DFT (r2SCAN) gives La₃MgAlS₇ (space group P6₃, No. 173) a computed energy gap of 2.8 eV.